Simulation summary

crystal  case  method  remark  electron affinity [eV]
GaS  atomically thin sheet, bilayer, 0° twist, S atop Ga  PBE+D3  -  3.9
GaTe  sheet, two layers, turned 180°, Te over a hollow  DFT-LDA  -  4.3
ZrAsBr  atomically thin sheet  DFT-LDA  doubtful  3.9
InS  atomically thin sheet, bilayer, one layer rotated by 180°, S directly above S  PBEsol+D3(BJ)  -  4.7
ZrS2  atomically thin sheet, parallel-stacked bilayer with S directly above non-interfacial S  r2SCAN meta-GGA  -  5.4
MoTe2  sheet, two layers, parallel, Te over a hollow  DFT-LDA  doubtful  4.0
Sb2SeTe2  sheet  r2SCAN+D3(BJ)  doubtful  4.6
SnS2  sheet, two layers, parallel, S over S  DFT-LDA  -  5.6